Calculated properties

LaMnOTe2 (C2/m)
functional: hybrid DFT (HSE06)
remark: not the ground state
largest single-site spin moment (m_max): 4.294 μB